[PBE0-D3(BJ)//ωB97X-D3(BJ)] gas-phase dissociative ionization e⁻ + InMe2(iPr) → InMe(iPr)⁺ + CH3 + 2 e⁻ (remark: not checked against measurements): thermochemical threshold at 0 K = 8.22 eV
[RPBE//rev-vdW-DF2] fragmentation of Ir(111)-bound SiN(C(CH3)(NCH3))(CH3) into adsorbed atomic silicon and adsorbed N,N'-dimethylacetamidinate (Me-amd), Me-amd: N,N'-dimethylacetamidinate (remark: not checked against measurements): energy of reaction with all species adsorbed separately = -0.04 eV
[LAK on r²SCAN geometries] amorphous InGaZnO4 of low density (5.24 g/cm³), Ga atom (bonded to 4 O; 2.42 Å from the defect) at interstitial H (charge +1; as a hydroxyl; nearest metals Ga at 2.4 Å, Ga at 2.5 Å, Ga at 2.5 Å, Ga at 2.6 Å and Zn at 2.8 Å) (remark: such values missed their lab check; a learned potential made the glass): ⁷¹Ga quadrupolar coupling constant C_Q = -9.9 MHz
[ωB97M-V//ωB97X-D3(BJ)] gas-phase dissociative ionization e⁻ + Re(OMe) → Re + OCH3⁺ (rearranged) + 2 e⁻ (remark: not checked against measurements): thermochemical threshold at 0 K = 9.92 eV
[GGA-PBEsol] fluorite-type cobalt disilicide (#225), aluminum atom occupying a silicon lattice site (remark: not checked against measurements): ΔE^f (hydrostatic, ΔV/V0 = -1.5%) = 55 meV, ΔE^f (hydrostatic, ΔV/V0 = +1.5%) = -55 meV, formation energy relative to the unstrained crystal at -2% biaxial strain in the (001) plane = 56 meV, formation energy relative to the unstrained crystal at +2% biaxial strain in the (001) plane = -53 meV, ΔEf at -1% strain under uniaxial stress along [100] = 9 meV, ΔEf at +1% strain under uniaxial stress along [100] = -9 meV
[B2GP-PLYP-D3(BJ)//ωB97X-D3(BJ)] the gas-phase dissociation TaCl5(NMe3) → TaCl5 + NMe3 (remark: not checked against measurements): dissociation energy at 0 K = 1.22 eV
[harmonic transition-state theory on rev-vdW-DF2] formation of TaI2* and an adsorbed nitrogen atom from TaNI2* on nitrogen-terminated ε-TaN(10-11) (remark: this method missed its lab check on barriers): log10 k_fwd (s⁻¹) at 200 °C = -2.2, log10 k_fwd (s⁻¹) at 300 °C = 0.4, log10 k_fwd (s⁻¹) at 400 °C = 2.3, log10 kb (s⁻¹ per site, unit coverages) at 300 °C = 8.7
[LAK on r²SCAN geometries] amorphous oxide with a metal composition of In:Ga:Zn = 2:1:1, In atom (bonded to 6 O; 3.70 Å from the defect) at an O vacancy holding two H (charge +2; as one H on metal and a hydroxyl; the missing O was bonded to 1 In, 1 Ga and 2 Zn; nearest metals In at 1.8 Å, Zn at 2.0 Å, Zn at 2.2 Å, Ga at 2.4 Å and Zn at 3.6 Å) (remark: such values missed their lab check, which had only other elements; a learned potential made the glass): quadrupole coupling constant C_Q of ¹¹⁵In = -348 MHz
[RPBE//r²SCAN+rVV10] bulk ScF3 (Pm-3m), etch reaction ScF3(s) + 3 HCOOH(g) → Sc(HCOO)3(g) + 3 HF(g) (remark: only r2SCAN+rVV10 has a lab check's verdict): overall ΔE per removed atom = 2.73 eV
[PBE0-D3(BJ)//ωB97X-D3(BJ)] the gas-phase dissociation AlCpMe2 → AlCpMe + CH3 (remark: not checked against measurements): dissociation energy at 0 K = 3.16 eV
[r²SCAN] hcp Ru(10-11) with one adsorbed Cl atom per cell, cut with its top layer 0.34 Å above the next, 105 Å² surface cell (remark: not checked against measurements): share of surface-reflected electrons that conserve k∥ = 0.80, fraction of electron reflection that is interband = 0.56
[r²SCAN] amorphous oxide with a metal composition of In:Ga:Zn = 5:1:6, In atom (bonded to 6 O; to 5 O without the defect; 2.95 Å from the defect) at interstitial H (charge -1; as a hydroxyl; nearest metals Zn at 2.3 Å, In at 2.6 Å, In at 2.8 Å, Zn at 2.9 Å and In at 2.9 Å) (remark: such values missed their lab check, which had only other elements; a learned potential made the glass; it may ionize in a larger cell; metals trap two of the electrons, and in HSE06 such forms are almost never as stable as charge +1): quadrupole coupling constant C_Q of ¹¹⁵In = -185 MHz, asymmetry parameter of the nuclear quadrupole interaction = 0.71
[harmonic transition-state theory on rev-vdW-DF2] elementary step SiH2I* → SiHI* + H* on Si-terminated MoSi2(10-11) (hexagonal phase) (remark: this method missed its lab check on barriers; the surface itself rearranges; no saddle, as the path falls straight to the products): log10 k_fwd (s⁻¹) at 200 °C = 11.9, log10 k_fwd (s⁻¹) at 300 °C = 12.0, log10 k_fwd (s⁻¹) at 400 °C = 12.0, log10 kb (s⁻¹ per site, unit coverages) at 300 °C = 7.7
[r²SCAN+rVV10] Pd adatom on freestanding O-doped divacancy graphene with 4 O atoms substituted at the vacancy edge (remark: not checked against measurements): trans-sheet penetration energy barrier measured from the as-landed position = 2.26 eV
[r²SCAN+rVV10//rev-vdW-DF2] zirconium disilicide (#63), (130) facet, outer planes as cut: Si/Zr/Si/Si at depths of 0.0/0.1/0.3/1.7 Å, axes: 3.7 × 14.8 × 3.7 Å (remark: not checked against measurements): work function = 3.78 eV [measured: ZrSi2 (Cmcm): work function = 3.9 eV]
[r²SCAN+rVV10] enol acetylacetone adsorbed on clean Al(111), adsorbed as the whole molecule, 0.91 per square nanometre (remark: some Bader basins are ill defined): net Bader charge of the adsorbate = -1.68 e
[HSE06-D3(BJ)//r²SCAN+rVV10] amorphous HfO2 with 6.7 OH per nm², reaction [C5H7O2]* + HfCp(NMe2)3 → NMe2* + [C5H7O2]Hf(C5H5)(NMe2)2* (HfCp(NMe2)3 = (cyclopentadienyl)tris(dimethylamido)hafnium) at a full inhibitor layer of acetylacetone (enol) (bound by Hacac + OH* → C5H7O2* + H2O; 3.3 per nm²), 1.19 nm² cell (remark: not checked against measurements; a higher saddle may lie on the way; from a constrained structure, not a true saddle; one patch of a glass that a learned potential made): ΔE‡ relative to the separated reactants = 1.57 eV, transition-state energy relative to the adsorbed state = 2.34 eV
[LDA on rescaled PBEsol geometries] ruthenium monoaluminide (#221), step edge parallel to [001] between (110) terraces, (320) vicinal model, 10.5 Å terrace width, non-reconstructed one-layer step, energetically preferred edge termination in PBEsol halfway between the chemical potential limits, 8-coordinate Al as its lowest-coordinated atom, aluminum surplus of 0.5 atoms per edge repeat referenced to crystal and terraces (remark: such dipoles came out smaller than the few measured ones): step dipole per period along the edge (positive values lower the work function) = 0.230 D
[r²SCAN+rVV10] ilmenite-type LaErO3, stress-free, space group R-3 (remark: not checked against measurements; the ilmenite-type cell's phonons weren't tested): average La bond length = 2.427 Å, effective CN of La atoms = 5.8, average Er bond length = 2.257 Å, effective CN of Er atoms = 5.9
[HSE06] oxygen vacancy near the HfSiO4/Si(001) interface, 0.4 Å inside amorphous HfSiO4 from interface 1 between HfSiO4 and the upper (001) surface of Si, site with 1 Hf + 1 Si coordination (remark: one site in one model; one charge is only metastable; a lower structure may be missing; this method missed its lab check): +2/0 CTL referenced to the VBM of amorphous HfSiO4 = 2.73 eV, conduction band minimum of amorphous HfSiO4 minus the (+2/0) charge transition level = 3.17 eV
[r²SCAN+rVV10] hexafluoroacetylacetone (enol) adsorbed on chlorinated rutile TiO2(110), with 2.6 terminal Cl and 2.6 bridging Cl per nm², adsorbed as the whole molecule, 0.87 per square nanometre: deformation energy of the substrate = 0.44 eV, adsorbate contribution to the deformation energy = 0.53 eV, interaction energy of the strained adsorbate and surface in the distortion/interaction analysis = -2.24 eV, nonlocal dispersion component of E_ads = -0.68 eV
[LAK + Boltzmann transport with a constant mean free path] Ca2Ir2Si (#15), relaxed using the r2SCAN functional, b the shortest axis and a the longest (remark: not checked against measurements): orbital MR (B ⊥ I, Bλ = 100 T nm, three-axis average) = 1.8 %, orbital MR (B ⊥ I, Bλ = 1000 T nm, three-axis average) = 48 %, longitudinal orbital magnetoresistance Δρ/ρ at Bℓ = 100 T nm, averaged over three axes = 0.88 %, longitudinal orbital magnetoresistance Δρ/ρ at Bℓ = 1000 T nm, averaged over three axes = 25 %
[transition-state theory on r²SCAN+rVV10] bare TiN(100), bis(ethylcyclopentadienyl)ruthenium adsorbed on a full inhibitor layer of N,N-dimethylaniline (bound by PhNMe2 → C8H10N* + ½ H2; 2.2 per nm²), 1.78 nm² cell (remark: not checked against measurements; its electronic state is in doubt; with estimated vibrations): activation energy for molecular desorption from the Arrhenius equation at 250 °C = 0.68 eV, log10 of the prefactor of molecular desorption in s⁻¹ at 250 °C = 18.2, log10 of the rate coefficient for molecular desorption in s⁻¹ at 150 °C = 10.1, log10 of the rate coefficient for molecular desorption in s⁻¹ at 250 °C = 11.7, log10 of the rate coefficient for molecular desorption in s⁻¹ at 350 °C = 12.7
[DD-PBE0 on HSE06 geometries] m-zirconium oxide, nitrogen atom occupying an oxygen lattice site, charge +2, spin 1/2, on the O site with 3 Zr at a mean 2.09 Å, about C1 symmetry, nucleus: O with 3 Zr at 2.07 to 2.18 Å, 2.63 Å from the atom with the most spin: isotropic ¹⁷O HFCC = -4.63 MHz, axial component of the ¹⁷O hyperfine tensor, (A∥ − A_iso)/2 = -4.90 MHz, spin-up minus spin-down electron count in the atom's Voronoi cell = 0.030 electrons
[optB88-vdW//rev-vdW-DF2] elementary step NH2* + * → NH* + H* on Rh(111) (remark: the same calculation in rev-vdW-DF2 missed its lab check): activation energy from the adsorbed reactant = 0.98 eV
[scalar-relativistic CCSD(T)] isolated N⁰–V⁰ atom pair, most stable electronic state found, E = 0 for the dissociated atoms (remark: not checked against measurements): interaction potential at an internuclear distance of 0.1 Å = 11621.6 eV, interaction potential at an internuclear distance of 0.125 Å = 8130.6 eV, interaction potential at an internuclear distance of 0.15 Å = 5959.3 eV, interaction potential at an internuclear distance of 0.2 Å = 3455.2 eV, interaction potential at an internuclear distance of 0.25 Å = 2145.6 eV, interaction potential at an internuclear distance of 0.3 Å = 1413.9 eV
[r²SCAN] alpha-Al2O3 (R-3c), C on Al's site next to a vacancy of O, charge +3, C1 symmetry, atom: the defect's C, with 3 O as neighbours: highest single-atom vibrational wavenumber with all other atoms frozen = 1294 cm⁻¹, single-atom vibrational frequency along the axis of intermediate stiffness with all other atoms frozen = 1259 cm⁻¹, single-atom vibrational frequency in the softest direction with all other atoms frozen = 712 cm⁻¹
[r²SCAN] germanium-I, substitutional silicon, at the measured lattice, charge 0, Td symmetry, local vibrational mode: the only one, 3-fold degenerate: kinetic energy distribution (KED) fraction for the Si atom in the defect = 0.79, kinetic energy fraction of the mode localised on the largest contributor of the 4 Ge neighbours at 2.41 Å from the defect Si = 0.05, squared amplitude of the normalized mass-weighted eigenvector on a Ge atom 2.41 Å from the defect Si, 2nd largest of 4 such values = 0.05, fraction of the mode's kinetic energy on a Ge atom 2.41 Å from the defect's Si atom (3rd largest fraction among 4 such atoms) = 0.05, 4th largest fractional contribution to the mode kinetic energy among the 4 Ge neighbours 2.41 Å away from the Si of the defect = 0.05
[RPBE-D3//r²SCAN+rVV10] EtCOOH adsorbed on amorphous SiO2 with 4.1 F per nm², adsorbed as the whole molecule, 0.69 per square nanometre (remark: not checked against measurements; one small patch, and a learned potential made the glass; the surface is metastable, as it has a lower form): adsorption energy E_ads (negative = exothermic) = -0.47 eV
[HSE06 on r²SCAN+rVV10 geometries] zb-Al0.67Sc0.33N with 12.5% of the cations replaced by Mg and 4.17% of the N sites left vacant for charge compensation, zero stress, one Al26Sc16Mg6N46 special quasirandom structure (SQS) (remark: not checked against measurements): E_VBM − E_VBM(wurtzite), aligned at the anions = -0.32 eV, CBM relative to wurtzite CBM (aligned at the anions) = -0.09 eV
[scalar-relativistic Hartree-Fock] isolated Li⁰–Sr⁰ atom pair, most stable electronic state found, E = 0 for the dissociated atoms (remark: not checked against measurements): interaction potential at an internuclear distance of 0.35 Å = 738.4 eV, interaction potential at an internuclear distance of 0.4 Å = 541.9 eV, interaction potential at an internuclear distance of 0.45 Å = 401.4 eV, interaction potential at an internuclear distance of 0.5 Å = 301.5 eV, interaction potential at an internuclear distance of 0.6 Å = 179.5 eV, interaction potential at an internuclear distance of 0.7 Å = 114.9 eV
[TASK on r²SCAN geometries] monoclinic β-Ga2O3 (C2/m) with 1.67% of the Ga atoms replaced by Ta (6.3×10²⁰ cm⁻³), neutral dopant in a periodic supercell, site coordinated by 6 O, undoped r2SCAN lattice parameters, without SOC (remark: not checked against measurements): zone-folding-corrected Fermi velocity ratio vF(doped)/vF(undoped band) = 0.96, spectral weight of the unfolded band at the Fermi surface = 96 %, contribution of tantalum orbitals to the band on the Fermi surface (FS) = 2.5 %, replaced-atom character of the undoped band at the Fermi surface = 0.9 %